According to r2SCAN, Y3NiPt (R3) has a net moment of 0.00 μB/atom.
According to r2SCAN, Be$_{2}$SnS$_{4}$ (I$\bar{4}$, No. 82) has a net moment of 0.00 μB/atom.
According to HSE06, CdSnSiO$_{5}$ (C2/c, No. 15) has a net moment of 0.00 μB/atom.
At the r2SCAN+rVV10 level, TaSeF3 (Cmc21) shows a net moment of 0.00 μB/atom.
At the HSE06 level, NaMgAs (P4/nmm, No. 129) shows a net moment of 0.00 μB/atom.
At the r2SCAN level, GaAsP$_{2}$O$_{8}$ (C2, No. 5) shows a net moment of 0.00 μB/atom.
According to r2SCAN, Be$_{2}$Al$_{2}$S$_{5}$ (C2, No. 5) has a net moment of 0.00 μB/atom.
According to r2SCAN, Rh$_{2}$UO$_{6}$ (P$\bar{3}$1m, No. 162) has a net moment of 0.00 μB/atom.
According to r2SCAN, rock-salt LaSe (Fm$\bar{3}$m, No. 225) has a net moment of 0.00 μB/atom.
According to r2SCAN, ZrCo$_{3}$B$_{2}$ (P6/mmm, No. 191) has a net moment of 0.03 μB/atom.
According to r2SCAN+rVV10, Hf2Zr2C3Cl2 (P-3m1) has a net moment of 0.00 μB/atom.
At the r2SCAN+rVV10 level, In$_{7}$Te$_{10}$ (R32, No. 155) shows a net moment of 0.00 μB/atom.